DFT results

1. amorphous Al2O3 on amorphous InGaZnO4, Al atom (bonded to 5 O at 1.72 to 1.95 Å; 2.5 Å from the defect's centre; 3.3 Å into the amorphous Al2O3 from the interface) at an O vacancy with added S (charge +4; 5.3 Å into the amorphous Al2O3 from the interface) in a stack: HSE06 ΔSCF (remark: atoms' shifts narrowly missed their lab check; one small model of the interface; includes a wider rearrangement of the stack; atoms move off their sites; the frozen core made Al's shifts 12% off in test molecules) core-level Al 2p binding-energy shift (relative to the mean line inside the amorphous Al2O3 without the defect) 2.16 eV
2. amorphous 5:1:6 indium-gallium-zinc oxide, Zn atom (bonded to 4 O; 2.90 Å from the defect) at interstitial H (charge -1; as a hydroxyl; nearest metals Zn at 2.3 Å, Zn at 2.4 Å, Zn at 2.5 Å, In at 2.5 Å and Zn at 2.8 Å): r2SCAN (remark: such values missed their lab check; a learned potential made the glass; it may ionize in a larger cell; metals trap two of the electrons, and in HSE06 such forms are almost never as stable as charge +1) quadrupole coupling C_Q of ⁶⁷Zn 28.4 MHz, field-gradient asymmetry η 0.27
3. copper (Fm$\bar{3}$m), Ni-S complex formed by replacing two Cu atoms with one Ni and one S, 108-atom host supercell: RPBE on rescaled r2SCAN geometries (remark: not checked against measurements; only an order of magnitude, with no vibrational entropy) log10 of the equilibrium pairing constant (the pairs' concentration over the product of the lone atoms', all per host atom, in dilute solution at 100 °C) 2.7, log10 of the equilibrium pairing constant (the pairs' concentration over the product of the lone atoms', all per host atom, in dilute solution at 400 °C) 2.1
4. gallium(III) arsenide, carbon substituting for arsenic adjacent to gallium on the arsenic site, most stable geometry for each charge state: HSEsol (remark: the spin is unsure) relaxation volume (charge 0) -18.3 Å³, slope of the formation energy with tensile biaxial strain in the (001) plane (charge 0, minimum over orientations) 74 meV/%, slope of the formation energy with tensile biaxial strain in the (001) plane (charge 0, maximum over orientations) 132 meV/%, slope of the formation energy with tensile strain under uniaxial stress along [110] (charge 0, minimum over orientations) 2 meV/%, slope of the formation energy with tensile strain under uniaxial stress along [110] (charge 0, maximum over orientations) 89 meV/%
5. the first intermediate in the aqueous cleavage of the Si-H bond of Si(OH)3-H by acid hydrolysis with H3O⁺, 3 further explicit waters, etchant at 1 mol/L, associative path; at this point: adduct: ωB97M-V/SMD//B3LYP-D4 Si-H Wiberg bond order (bond to the leaving group) 0.83, intrinsic atomic orbital charge on the central Si 1.66 e, intrinsic atomic orbital charge on the leaving H -0.22 e
6. hydrolytic cleavage of the germanium–silicon bond of the SiGe model compound Ge(SiH$_{3}$)(OH)$_{2}$-SiH$_{3}$ by H2O in an aqueous medium, associative mechanism, in pure water, 4 extra water molecules treated explicitly: ωB97M-V/C-PCM//B3LYP-D4 (remark: this method missed its lab check; ωB97M-V's barriers for Ge and SiGe are far above those from measured etch rates) Gibbs energy barrier at 25 °C (largest rise from the reactants or any minimum reached first) 162.9 kJ/mol, log10 of the Eyring rate per bond in s⁻¹ (25 °C, in pure water) -15.8
7. H-terminated 4H-SiC(000$\bar{1}$) (one H per top C) with 12.2 H per nm² replaced by F, removal of one surface atom as CF4(g), surface area of 0.98 nm² per cell: r2SCAN+rVV10 (remark: not checked against measurements; a rebuilt layer, which a real surface needn't reach; an upper bound; on the hexagonally stacked one of this polytype's two terraces) removal energy (at the easiest site found, with any ligands taken from the surface) 13.96 eV
8. reaction SiH4* + Cl* → SiH3* + HCl* on Si-terminated IrSi(011) (axes b < a < c) precovered with 8.9 Cl per nm², in-plane cell area 1.57 nm²: harmonic transition-state theory on optB88-vdW//rev-vdW-DF2 (remark: the same calculation in rev-vdW-DF2 missed its lab check on clean surfaces' barriers; DFT didn't follow the whole path; may be too fast, as any rise to the separated fragments isn't counted) log10 of the backward rate constant in s⁻¹ (300 °C, per site at unit coverages) -1.2
9. monoclinic HfO$_{2}$ with a fluorinated (001) face carrying bridging fluorine at an areal density of 7.6 nm⁻², C atom (bonded to O and 2 C, and to O of the surface) of intact adsorbed hexafluoroacetylacetone (enol), surface coverage 0.95 nm⁻²: r2SCAN+rVV10 (remark: one of several forms of this termination; the surface is metastable, as it has a lower form; at best metastable, as a reacted form is lower) bond length C-O 1.39 Å, shortest bond length C-C 1.49 Å, longest bond length C-C 1.55 Å, bond length C-O (to the surface) 1.45 Å, height above the adsorbate-free surface's top heavy atom 1.3 Å
10. aqueous H$_{2}$O$_{2}$/NH$_{3}$ oxidation of the edge Si(OH)F-Si bond on an H-terminated Si10 cage representing Si(100), stepwise oxidation by 1 molar preassociated etchant with 3 added explicit waters: r2SCAN-D4/SMD//B3LYP-D4 (remark: this method missed its lab check) Gibbs energy of the reactant complex relative to the separated reactants (25 °C) -1.0 kJ/mol, Gibbs energy of the first transition state relative to the separated reactants (Si-O forms and H transfer, 25 °C) 37.6 kJ/mol, Gibbs energy of the intermediate relative to the separated reactants (adduct, 25 °C) -1.8 kJ/mol, Gibbs energy of the second transition state relative to the separated reactants (Si-O forms, Si-Si breaks, O-O breaks and H transfer, 25 °C) -15.3 kJ/mol, Gibbs energy of the product complex relative to the separated reactants (25 °C) -511.5 kJ/mol
11. HCHO on the methylcyclopentadienyl-modified Ru(0001) slab (initial MeCp surface density 1.9 per nm²), in-plane cell area 1.59 nm²: r2SCAN+rVV10//rev-vdW-DF2 (remark: the same calculation in rev-vdW-DF2 missed its lab check on clean surfaces) adsorption energy (negative if bound) -1.71 eV
12. amorphous In-Ga-Zn oxide (In:Ga:Zn = 3:1:2), In atom (bonded to 6 O; 3.90 Å from the defect) at interstitial H (charge +1; as a hydroxyl; nearest metals Zn at 2.5 Å, In at 2.5 Å, In at 2.8 Å, In at 2.9 Å and Ga at 2.9 Å): HSE06 on r2SCAN geometries (remark: such values missed their lab check, which had only other elements; a learned potential made the glass) quadrupole coupling C_Q of ¹¹⁵In -139 MHz
13. rearranged form of amorphous Al2O3 with F, then modified (O replaced by 2 F: 0.9 per nm²), recoil ejection of AlF2 from the surface, kick along the outward normal to the group AlF2 as a whole, which has 2 Al-O bonds to the surface and whose Al lies 1.32 Å below the highest atom, 1.11 nm² cell at 0 K, one trajectory after a recoil of 15.64 eV: r2SCAN molecular dynamics (remark: a learned potential made the glass) rise of the AlF2 (at 67.79 fs) 3.52 Å, rise of the AlF2 (at 86.89 fs) 4.05 Å, rise of the AlF2 (at 113.53 fs) 4.52 Å
14. amorphous In-Ga oxide (In:Ga = 2:1), Ga atom (bonded to 5 O at 1.87 to 2.07 Å), defect-free, quenched sample 4: HSE06 on r2SCAN geometries (remark: such values missed their lab check; a learned potential made the glass) quadrupole coupling C_Q of ⁷¹Ga 30.6 MHz
15. wurtzite GaN (P63mc), Cd on Ga's site next to interstitial Be, in its lowest form at each charge: HSE06 (remark: not checked against measurements) change in formation energy at a hydrostatic volume change of -1.5% (charge +1, Fermi level at the valence band top) 268 meV, change in formation energy at a hydrostatic volume change of +1.5% (charge +1, Fermi level at the valence band top) -262 meV, change in formation energy at -2% biaxial strain in the (001) plane (charge +1, Fermi level at the valence band top) 507 meV, change in formation energy at +2% biaxial strain in the (001) plane (charge +1, Fermi level at the valence band top) -365 meV, change in formation energy at -1% strain under uniaxial stress along [100] in the most favourable orientation (charge +1, Fermi level at the valence band top) 101 meV, change in formation energy at +1% strain under uniaxial stress along [100] in the most favourable orientation (charge +1, Fermi level at the valence band top) -60 meV
16. uncovered (110) surface of GeO$_{2}$ with the rutile structure, ordered monolayer of the carboxylic acid C5H10O2 (R-COOH → RCOO* + H*, R = butyl, H* on a surface anion), molecular coverage 2.8 nm⁻², 1 per periodic cell: rev-vdW-DF2 (remark: this kind of calculation missed its lab check; sensitive to the slab's thickness) monolayer thickness (from the uncoated surface's top atom to the molecules', not counting H) 3.1 Å